LAK on r2SCAN geometries predicts that an O atom (neighbours Ga at 1.89 Å (which has 4 O), Ga at 1.96 Å (5 O), Ga at 2.07 Å (5 O); 2.37 Å from the defect) at an O vacancy (charge +1; the missing O was bonded to 3 Ga; nearest metals Ga at 1.5 Å, Ga at 1.9 Å, Ga at 2.1 Å, Ga at 3.2 Å and Ga at 3.5 Å) in amorphous In-Ga-O with In:Ga = 1:5 (remark: not checked against measurements; a learned potential made the glass; this form is never the stable one in HSE06) has an isotropic component of the ¹⁷O hyperfine tensor of -67.0 MHz, a smallest-magnitude principal value of the ¹⁷O hyperfine tensor of -51.4 MHz, an oxygen-17 principal hyperfine parameter A of intermediate magnitude of -52.0 MHz and a principal ¹⁷O hyperfine coupling constant of largest magnitude of -97.7 MHz.
LAK on r2SCAN geometries gives an O atom (neighbours Ga at 1.85 Å (which has 4 O), Zn at 1.86 Å (2 O), Ga at 1.87 Å (4 O); 3.16 Å from the defect) at an O vacancy (charge +1; the missing O was bonded to 2 Ga and 2 Zn; nearest metals Zn at 1.8 Å, Ga at 2.1 Å, Ga at 2.4 Å, Zn at 2.6 Å and Ga at 3.1 Å) in amorphous InGaZnO4 of low density (5.53 g/cm³) (remark: not checked against measurements; a learned potential made the glass; this form is never the stable one in HSE06) an isotropic component of the ¹⁷O hyperfine tensor of -76.0 MHz, a smallest-magnitude principal value of the ¹⁷O hyperfine tensor of -58.0 MHz, an oxygen-17 principal hyperfine parameter A of intermediate magnitude of -58.0 MHz and a principal ¹⁷O hyperfine coupling constant of largest magnitude of -112 MHz.
r²SCAN gives an O atom (neighbours Ga at 1.89 Å (which has 4 O), Ga at 1.91 Å (4 O), Ga at 1.96 Å (4 O); 1.65 Å from the defect) at an O vacancy (charge +1; the missing O was bonded to 3 Ga; nearest metals Ga at 1.6 Å, Ga at 1.8 Å, Ga at 1.9 Å, Ga at 3.3 Å and Zn at 3.5 Å) in amorphous Ga-Zn-O with Ga:Zn = 2:1 (remark: not checked against measurements; a learned potential made the glass; it may ionize in a larger cell; this form is never the stable one in HSE06) an isotropic component of the ¹⁷O hyperfine tensor of -145 MHz, a smallest-magnitude principal value of the ¹⁷O hyperfine tensor of -135 MHz, an oxygen-17 principal hyperfine parameter A of intermediate magnitude of -136 MHz and a principal ¹⁷O hyperfine coupling constant of largest magnitude of -163 MHz.
LAK on r2SCAN geometries gives an O atom (neighbours Ga at 1.86 Å (which has 4 O), Ga at 2.14 Å (5 O), In at 2.25 Å (4 O), In at 2.52 Å (4 O); 2.91 Å from the defect) at an O vacancy (charge +1; the missing O was bonded to 2 In, 1 Ga and 1 Zn; nearest metals In at 2.0 Å, In at 2.0 Å, Ga at 2.2 Å, Zn at 2.5 Å and Zn at 3.6 Å) in amorphous In-Ga-Zn-O (In:Ga:Zn = 1:3:2) (remark: not checked against measurements; a learned potential made the glass; this form is never the stable one in HSE06) an isotropic component of the ¹⁷O hyperfine tensor of -153 MHz, a smallest-magnitude principal value of the ¹⁷O hyperfine tensor of -141 MHz, an oxygen-17 principal hyperfine parameter A of intermediate magnitude of -142 MHz and a principal ¹⁷O hyperfine coupling constant of largest magnitude of -177 MHz.
HSE06 on r2SCAN geometries predicts that an O atom (neighbours Zn at 1.92 Å (which has 4 O), In at 2.05 Å (5 O), In at 2.09 Å (5 O); 3.07 Å from the defect) at an O vacancy (charge +1; the missing O was bonded to 2 In, 1 Ga and 1 Zn; nearest metals Zn at 2.1 Å, In at 2.2 Å, In at 2.3 Å, Ga at 2.5 Å and In at 3.3 Å) in amorphous In-Ga-Zn-O (In:Ga:Zn = 1:2:1) (remark: not checked against measurements; a learned potential made the glass; this form is never the stable one in HSE06) has an isotropic component of the ¹⁷O hyperfine tensor of -41.8 MHz, a smallest-magnitude principal value of the ¹⁷O hyperfine tensor of -34.3 MHz, an oxygen-17 principal hyperfine parameter A of intermediate magnitude of -34.8 MHz and a principal ¹⁷O hyperfine coupling constant of largest magnitude of -56.3 MHz.
r²SCAN gives an O atom (neighbours In at 2.03 Å (which has 5 O), In at 2.08 Å (6 O), In at 2.13 Å (6 O); H at 2.20 Å; 2.2 Å from the defect) at interstitial H (charge 0; as H on metal; nearest metals In at 2.0 Å, In at 2.1 Å, Zn at 3.1 Å, In at 3.2 Å and In at 3.5 Å) in amorphous In-Zn-O with In:Zn = 5:1 (remark: a learned potential made the glass; the structure isn't a minimum in HSE06; this form is never the stable one in HSE06) an isotropic component of the ¹⁷O hyperfine tensor of -46.0 MHz, a smallest-magnitude principal value of the ¹⁷O hyperfine tensor of -12.0 MHz, an oxygen-17 principal hyperfine parameter A of intermediate magnitude of -14.0 MHz and a principal ¹⁷O hyperfine coupling constant of largest magnitude of -111 MHz.
LAK on r2SCAN geometries predicts that an O atom (neighbours Zn at 2.00 Å (which has 4 O), Zn at 2.04 Å (4 O), In at 2.07 Å (4 O), In at 2.43 Å (5 O); 3.27 Å from the defect) at an O vacancy (charge +1; the missing O was bonded to 2 In and 2 Zn; nearest metals In at 2.1 Å, Zn at 2.2 Å, In at 2.3 Å, Zn at 2.5 Å and Zn at 3.5 Å) in amorphous In-Ga-Zn-O (In:Ga:Zn = 2:1:1) (remark: not checked against measurements; a learned potential made the glass; it may ionize in a larger cell; this form is never the stable one in HSE06) has an isotropic component of the ¹⁷O hyperfine tensor of -47.3 MHz, a smallest-magnitude principal value of the ¹⁷O hyperfine tensor of -35.6 MHz, an oxygen-17 principal hyperfine parameter A of intermediate magnitude of -35.7 MHz and a principal ¹⁷O hyperfine coupling constant of largest magnitude of -70.6 MHz.
HSE06 on r2SCAN geometries gives an O atom (neighbours Zn at 1.89 Å (which has 2 O), Zn at 1.97 Å (4 O), Zn at 2.00 Å (4 O), Zn at 2.12 Å (4 O); 3.31 Å from the defect) at an O vacancy (charge +1; the missing O was bonded to 4 Zn; nearest metals Zn at 1.7 Å, Zn at 1.9 Å, Zn at 2.1 Å, Zn at 2.5 Å and Zn at 3.4 Å) in amorphous Ga-Zn oxide (Ga:Zn = 1:5) (remark: not checked against measurements; a learned potential made the glass; this form is never the stable one in HSE06) an isotropic component of the ¹⁷O hyperfine tensor of -35.9 MHz, a smallest-magnitude principal value of the ¹⁷O hyperfine tensor of -21.8 MHz, an oxygen-17 principal hyperfine parameter A of intermediate magnitude of -22.3 MHz and a principal ¹⁷O hyperfine coupling constant of largest magnitude of -63.6 MHz.